Calculations on the band of the antisymmetric deformation of CH3 bonded to N (4 modes per cell) at the reacting site after the step O-HfCl3* + Me2NNH2 → O-HfCl2(NHNMe2)* + HCl (earlier: HfCl4 binds at O-H and loses Cl as HCl) on Q³ α-cristobalite SiO2(101) surface (4.9 SiOH nm⁻²) (cell area 1.6 nm²) with r2SCAN+rVV10 (remark: such values missed their lab check in r2SCAN+rVV10; the product may have lower forms) yield an intensity-weighted ⟨ν̃_harm⟩ of 1488 cm^-1 and a harmonic frequency with H replaced by D of 1073 cm^-1.